DFT results

crystal; space group; method; second-order elastic constant C13 [GPa]; second-order elastic constant C33 [GPa]; second-order elastic constant C44 [GPa]; isotropic Poisson ratio (VRH)
zirconium ditelluride; #164; PBE+D3(BJ); 16.03; 62.69; 24.68; 0.197